Simulation summary

compound, space group, functional, result
TlMnBrCl₂, P4/mmm, r²SCAN+U+rVV10, nearest neighbours (Mn–Cl) 2.48 Å; nearest neighbours (Mn–Br) 2.67 Å; nearest neighbours (Tl–Br) 3.51 Å
Pd₃Au, I4/mmm, r2SCAN meta-GGA, nearest neighbours (Pd–Au) 2.80 Å; nearest neighbours (Pd–Pd) 2.80 Å
BaAu2Al3, Cmcm, r2SCAN meta-GGA, nearest neighbours (Au–Al) 2.61 Å; nearest neighbours (Al–Al) 2.68 Å; nearest neighbours (Ba–Al) 3.50 Å
ScCoIr2Ga4, R-3m, r2SCAN meta-GGA, nearest neighbours (Co–Ga) 2.51 Å; nearest neighbours (Ir–Ga) 2.51 Å; nearest neighbours (Sc–Ga) 2.81 Å